Simulation summary

Formula & System & Functional & Remark & Ru 3d5/2 chemical shift referenced to the substrate's own Ru 3d5/2 line [eV] & Initial-state Ru 3d5/2 chemical shift referenced to the substrate signal [eV] & Screening component of the substrate-referenced ruthenium 3d5/2 binding-energy shift [eV] \\
\hline
clean RuAl(110) slab & surface Ru atom (bonded to 6 Al and 4 Ru, and to Cl of the adsorbate; 0.1 Å above the adsorbate-free surface's top heavy atom; one of 2 alike) beside intact adsorbed SiCl4, coverage 1.00 per nm² & r2SCAN ΔSCF on r2SCAN+rVV10 geometries & its lab check passed, but had no case like this; at best metastable, as a reacted form is lower & -0.01 & 0.10 & -0.11 \\